DFT (LDA) run on Ti3Cu2Zn (P4/mmm), on the lattice of Sc3Cu2Zn finished: calculated band gap = 0.00 eV
SCAN+rVV10 run on Bi₄Te₄SeS (P2/m) finished: calculated band gap = 0.27 eV
BLYP run on BaTa₂O₆ (P3̄1m), +0.8% biaxial strain in the (0001) plane finished: calculated band gap = 4.01 eV [expt.: unstrained BaTa2O6 (orthorhombic): band gap 4.1 eV]
r2SCAN-L run on In₂Al₃P₄Sb (Cm) finished: calculated band gap = 1.43 eV
DFT (LDA) run on BaAsF (Cmcm), -1% biaxial strain in the (001) plane finished: calculated band gap = 0.00 eV
DFT-HSE06 run on Ir₂PdCd₃ (Cmmm) finished: calculated band gap = 0.00 eV
HSE06+D3(BJ) run on GeBiTe₂Se (C2), +1% biaxial strain in the (001) plane, other dimensions held finished: calculated band gap = 0.48 eV
mTASK run on ScAl₂N₃ (Immm) finished: calculated band gap = 2.45 eV
DFT-HSE06 run on RbAg₃Te₂ (P3̄m1) finished: calculated band gap = 2.60 eV
CAM-B3LYP run on ZrTiS4 (Imma) finished: calculated band gap = 3.07 eV
DFT-HSE06 run on Ba₂Pd₂SiGe₅ (Amm2), +3.6% shear strain between [010] and [100] finished: calculated band gap = 0.00 eV
SG4 run on CsScW₂O₈ (P3̄m1) finished: calculated band gap = 4.15 eV